When InAlS3 [R32, No. 155] is calculated with PBE+D3, the conduction-band effective mass is 0.13 m_0.